Computed values

Calculations on a Ga_i center in SiSeS [P21/c] with the study of a defect (r2SCAN+rVV10, against HSE06's band edges) yield a defect formation energy at mid-gap under the most favorable growth conditions of 1.85 eV and an energy to form the interstitial from its elemental reservoir at a mid-gap Fermi level of 1.24 eV. With the study of a defect (r2SCAN+rVV10, against HSE06's band edges), we obtain for a H_i center in luzonite-type In0.75Ga0.25As [P-43m] a defect formation energy at mid-gap under the most favorable growth conditions of 1.56 eV. Calculations on a Ge_Te center in CdBe4Te5 [I-4m2] with the study of a defect (r2SCAN+rVV10, against HSE06's band edges) yield a defect formation energy at mid-gap under the most favorable growth conditions of 0.92 eV. With the study of a defect (r2SCAN+rVV10, against HSE06's band edges), we obtain for a C_i center in zinc-blende MgTe a defect formation energy at mid-gap under the most favorable growth conditions of 5.16 eV and an energy to form the interstitial from its elemental reservoir at a mid-gap Fermi level of 5.16 eV. With the study of a defect (r2SCAN, against HSE06's band edges), we obtain for a Ga_i center in Bi3ScO6 [R-3] a defect formation energy at mid-gap under the most favorable growth conditions of 1.95 eV and an energy to form the interstitial from its elemental reservoir at a mid-gap Fermi level of -0.14 eV. With the study of a defect (r2SCAN+rVV10, against HSE06's band edges), we obtain for a Na_i center in InAsS3 [Cmc21] a defect formation energy at mid-gap under the most favorable growth conditions of 0.86 eV and an energy to form the interstitial from its elemental reservoir at a mid-gap Fermi level of -1.63 eV. Calculations on a H_i center in Sb2OF8 [C2/c] with the study of a defect (r2SCAN+rVV10, against HSE06's band edges) yield a defect formation energy at mid-gap under the most favorable growth conditions of 0.25 eV. With the study of a defect (r2SCAN, against HSE06's band edges), we obtain for a Cd_Ga center in ordered In0.75Ga0.25P [P-43m] a defect formation energy at mid-gap under the most favorable growth conditions of 0.18 eV. Calculations on a N_i center in MgB7 [Imma] with the study of a defect (r2SCAN, against HSE06's band edges) yield a defect formation energy at mid-gap under the most favorable growth conditions of 4.35 eV and an energy to form the interstitial from its elemental reservoir at a mid-gap Fermi level of 1.11 eV. With the study of a defect (r2SCAN, against HSE06's band edges), we obtain for an As_i center in CaSi2B2O8 [Pnma] a defect formation energy at mid-gap under the most favorable growth conditions of 5.98 eV and an energy to form the interstitial from its elemental reservoir at a mid-gap Fermi level of 5.98 eV. Calculations on interstitial Br in AgIn3Sb2Te2 [P-4m2] with the study of a defect (r2SCAN+rVV10, against HSE06's band edges) yield a defect formation energy at mid-gap under the most favorable growth conditions of 2.27 eV and an energy to form the interstitial from its elemental reservoir at a mid-gap Fermi level of 0.99 eV. Calculations on Ag incorporated on the Be sublattice in chalcopyrite BeSnP2 with the study of a defect (r2SCAN, against HSE06's band edges) yield a defect formation energy at mid-gap under the most favorable growth conditions of 1.10 eV.